First-principles data

formula, case, functional, harmonic ¹⁴N → ¹⁵N isotope shift for the defect N atom [cm⁻¹]
diamond cubic silicon, "defect pair of nitrogen on a lattice site and carbon in an interstitial position (N_Si–C_i), charge -1, C1 symmetry, local vibrational mode: the highest of 5", r2SCAN meta-GGA, -22.0